Li2GeSeS2 in Cc by PET-MAD-S 1.6 (machine-learned potential) => K$_{0}$ 34 GPa
Ta$_{2}$NbCN$_{2}$ in Amm2, No. 38 by PET-OMAD-S (machine-learned potential) => K$_{0}$ 287 GPa